Formula; Space group; Case; Theory; Remark; Result
gas-phase reaction Rh(C5Me5)(CO)2 → Rh(C5Me5)(CO) + CO; -; -; r²SCAN-D4//PBE0-D3(BJ); "not checked against measurements; the program warned about an electronic state; a ground state's spin is unsure"; bond dissociation enthalpy, ΔH_298 247.2 kJ/mol
zinc-blende GeSi; -; Fe dopant on a Ge site (Fe_Ge), ordered cell, neutral defect density 1e20 cm⁻³; r²SCAN + T-matrix and Boltzmann transport; "this method missed its lab check; the real, disordered material conducts heat much less well"; "average phonon-defect scattering rate at 0.5 THz due to the mass difference only 0.00052 ns⁻¹; average phonon-defect scattering rate at 1 THz due to the mass difference only 0.0087 ns⁻¹; average phonon-defect scattering rate at 1.5 THz due to the mass difference only 0.049 ns⁻¹; average phonon-defect scattering rate at 2 THz due to the mass difference only 0.20 ns⁻¹; average phonon-defect scattering rate at 3 THz due to the mass difference only 2.6 ns⁻¹; average phonon-defect scattering rate at 4 THz due to the mass difference only 6.7 ns⁻¹"
amorphous InGaZnO4 (cooled at 270 K/ps); -; "Ga atom (bonded to 4 O; 2.98 Å from the defect) at an O vacancy (charge +2; the missing O was bonded to 1 In, 1 Ga and 1 Zn; nearest metals Zn at 2.1 Å, In at 2.5 Å, Ga at 3.0 Å, Ga at 3.1 Å and Ga at 3.5 Å)"; LAK on r²SCAN geometries; "such values missed their lab check; a learned potential made the glass"; ⁷¹Ga NMR quadrupolar coupling parameter C_Q 15.3 MHz
Nb3Ni2Si; Fd-3m; r2SCAN structure; DFT (PBEsol); -; ρ₀λ figure of merit in the constant-mean-free-path approximation 25.3 ×10⁻¹⁶ Ω m²
the aqueous cleavage of the Si-O bond of Si(OSiH3)(OH)2-OSiH3 (a cluster model of SiO2) by water (helped by H2PO4⁻); -; 3 further explicit waters, etchant at 1 mol/L, associative path; ωB97M-V/SMD//B3LYP-D4; this method missed its lab check; "gas-phase electronic contribution to ΔG‡ at 25 °C -66.5 kJ/mol; continuum solvation contribution to the Gibbs energy of activation at 25 °C 72.1 kJ/mol; zero-point energy contribution to the Gibbs free energy of activation at 25 °C -2.7 kJ/mol; thermal enthalpy contribution to the Gibbs free energy of activation at 25 °C -2.2 kJ/mol; entropy term (-TΔS) of the free energy barrier at 25 °C 60.9 kJ/mol"
bare TiN(100) surface; -; inhibitor layer of methoxytrimethylsilane (bound by SiMe3(OMe) → SiC4H11O* + ½ H2), surface cell area 1.78 nm², 0.6 molecules nm⁻²; r²SCAN+rVV10; "its electronic state is in doubt; this layer may not form"; "vdW surface coverage fraction 0.21; largest pinhole diameter 10.9 Å; mean molecular height above the surface, measured to the topmost atom 5.4 Å"
alpha-Al2O3; R-3c; P on O's site, net spin 0 μB at charge +3 and 1 μB at charge +2, in a metastable form at charge +3; HSE06 hybrid DFT; "it has rearranged away from the named sites; one charge is never the lowest (negative U); such values missed their lab check"; "Franck–Condon relaxation energy in charge state +3 after a vertical transition from charge state +2 2.45 eV; dimensionless Huang–Rhys coupling constant S for the defect relaxing in charge state +3 from its charge +2 geometry 39; effective phonon energy ħΩ in charge state +3, along the +3/+2 configuration coordinate 59 meV; Franck–Condon relaxation energy in charge state +2 after a vertical transition from charge state +3 2.60 eV; dimensionless Huang–Rhys coupling constant S for the defect relaxing in charge state +2 from its charge +3 geometry 59; effective phonon energy ħΩ in charge state +2, along the +3/+2 configuration coordinate 40 meV"
AuCu3-type YIn3; Pm-3m; r2SCAN structure; HSE06 + Boltzmann transport with a constant mean free path; the same calculation in r2SCAN missed its lab check; 295 K ordinary Hall coeff. (low field, − for electrons, + for holes) -0.967 ×10⁻¹⁰ m³/C
pseudomorphic Ni on the (110) surface of fcc Co; -; -; rev-vdW-DF2; "the same calculation in r2SCAN+rVV10 missed its lab check on wetting; the program warned about an electronic state"; adsorption energy per atom of the first monolayer, free-atom reference (positive = exothermic) 5.01 eV
bare (110) face of Al; -; recoil ejection of Al from the surface, kick along the outward normal to the Al atom, which has 7 Al-Al bonds to the surface and is outermost, 0.90 nm² cell at 0 K; r2SCAN meta-GGA; -; "mean length of its Al-Al bonds to the surface (before the kick) 2.78 Å; Bader charge on the kicked Al atom before the kick -0.13 e; pre-recoil average Bader net charge of the aluminum atoms bonded to it 0.04 e"
amorphous SiO2 with 4.1 OH/nm²; -; "reaction O-H* + (O)2AlCl* → (O)3Al* + HCl (later ligand exchange; following O-H* + AlCl3 → O-AlCl2* + HCl and then O-H* + O-AlCl2* → (O)2AlCl* + HCl; the grafted Al is bonded to two O and one OH of the surface), lateral cell area of 1.45 nm²"; transition-state theory on r²SCAN+rVV10; "this method missed its lab check on barriers; one patch of a glass that a learned potential made; the products lie above the transition state"; "log k (base 10, s⁻¹), 100 °C 0.3; log k (base 10, s⁻¹), 200 °C 3.0; log k (base 10, s⁻¹), 300 °C 4.8; log k (base 10, s⁻¹), 400 °C 6.0"
gas-phase reaction InH2(vinyl) → InH + C2H4; -; -; transition-state theory on ωB97M(2)//PBE0-D3(BJ); not checked against measurements; "log10 k∞ (s⁻¹) at 200 °C -12.3; log10 k∞ (s⁻¹) at 300 °C -7.8; log10 k∞ (s⁻¹) at 400 °C -4.7"
P21/c-phase Hf0.5Zr0.5O2 with 12.5% of cation sites Al, 6.25% of cation sites Si and 3.12% of O sites vacant to compensate charge; -; stress-free, Hf13Zr13Al4Si2O62 SQS supercell, one configuration; r2SCAN meta-GGA; not checked against measurements; average ion-clamped dielectric constant ε∞ 4.34
CH3C(C)CH2 adsorbed on Mo(110); -; -; RPBE//rev-vdW-DF2; the same calculation in rev-vdW-DF2 missed its lab check; formation energy w.r.t. CH4(g) + H2(g) 3.68 eV
Si; -; B interstitial (B_i), 0 charge state, S = 1/2, symmetry close to Cs; r²SCAN on HSE06 geometries; this charge is never the stable one; "total spin population on the B atoms 0.36 electrons; total spin population on the Si atoms 0.64 electrons"
organosilicate glass (SiCOH) with CH3/Si = 2/3 (Si27C18O45H54 model); -; one H2O molecule, site of lowest insertion energy in one supercell, nearest atom of the unperturbed glass 2.75 Å from its center, tightest contact H–O 2.10 Å; rev-vdW-DF2 on r²SCAN+rVV10 geometries; "not checked against measurements; the glass is a bond-switching model"; energy of solution from the gas phase (negative if energetically favourable) -0.54 eV